Computed values

- bare Ge(100), with buckled dimers (p(2×2)), N atom (bonded to 2 N) of intact adsorbed benzotriazole, coverage 0.78 per nm²: r2SCAN+rVV10 shortest N-N bond distance 1.30 Å, maximum N–N bond length 1.32 Å, perpendicular height above the outermost heavy atom of the adsorbate-free substrate 0.9 Å